Computed values

formula & symmetry & system & functional & e²Qq/h (¹⁴N) [MHz] & integrated spin magnetization in the atom's Voronoi volume [electrons] \\
\hline
h-boron nitride & P63/mmc & (C_B + Mg_B) complex, at the measured lattice, charge +1, spin 1/2, about C1 symmetry, nucleus: N with 2 B at 1.42 to 1.43 Å and 1 Mg at 1.97 Å, with the most spin & r2SCAN on HSE06 geometries & 2.81 & 0.521 \\
sinoite (disilicon dinitride oxide) & - & Co_Si, charge -2, spin 3/2, about C1 symmetry, nucleus: N with 2 Si at 1.64 to 1.65 Å and 1 Co at 1.95 Å, 1.95 Å from the atom with the most spin & r2SCAN on HSE06 geometries & 0.96 & 0.069 \\
wurtzite gallium(III) nitride & P63mc & (Cd_Ga + Mg_Ga) complex, charge 0, spin 1, about Cs symmetry, nucleus: N with 3 Ga at 1.95 to 1.96 Å and 1 Cd at 2.21 Å, 3.61 Å from the atom with the most spin & r2SCAN on HSE06 geometries & 1.34 & 0.292 \\
2H-aluminum nitride & - & (Be_Al + Sc_Al) complex, charge 0, spin 1/2, about C1 symmetry, nucleus: N with 4 Al at 1.89 to 1.90 Å, 2.88 Å from the atom with the most spin & r2SCAN on HSE06 geometries & 0.24 & 0.049 \\